Simulation summary

According to r2SCAN+rVV10, the (01-18) surface of MgSeS (R3m) has a surface formation energy of 0.43 J/m².
According to r2SCAN+rVV10, the BPH4(0 1 1) surface (Pmn2_1) has a surface formation energy of 0.15 J/m².
According to DFT (r2SCAN), the Li3Pd2Be13(10-10) surface (P-6m2) has a surface formation energy of 1.81 J/m².
According to DFT-PBEsol, the (001) surface of Sc3Zn2Al6Ge (Pmmm) has a surface formation energy of 1.43 J/m².
At the DFT (r2SCAN) level, the (001) surface of HfTa2TeO10 (I-4m2) (remark: may be polar) shows a surface formation energy of 1.09 J/m².
According to DFT (r2SCAN), the LiCuAl4(1 1 4) surface (I4/mmm) has a surface formation energy of 0.90 J/m².
According to DFT (r2SCAN), the (511) surface of Ca2Pb3O8 (C2/m) has a surface formation energy of 0.62 J/m².
According to r2SCAN+rVV10, the (1 -1 0) surface of NF3 (trifluoramine) (P-1) has a surface formation energy of 0.09 J/m².
At the DFT-PBEsol level, the Sc2RhIr(1 1 1) surface (P4/mmm) shows a surface formation energy of 1.96 J/m².
At the DFT (r2SCAN) level, the D019 trititanium aluminide(10-10) surface shows a surface formation energy of 2.21 J/m².
At the DFT (r2SCAN) level, the NaYCd2S4(01-13) surface (P-3m1) shows a surface formation energy of 0.57 J/m².
According to DFT (r2SCAN), the (1 0 2) surface of Co3P (tricobalt phosphide) (P4/nmm) has a surface formation energy of 2.18 J/m².
At the DFT (r2SCAN) level, the Cs4Na4Sb(1 0 1) surface (I4/m) shows a surface formation energy of 0.06 J/m².
According to DFT (r2SCAN), the Zr2CoGa8(1 0 0) surface (P4/mmm) (no spin) has a surface formation energy of 1.18 J/m².
According to DFT (r2SCAN), the CaPt4Sn12(1 0 0) surface (Im-3) has a surface formation energy of 0.74 J/m².
At the DFT (r2SCAN) level, the (112) surface of MgGe3P2 (I-4m2) shows a surface formation energy of 0.84 J/m².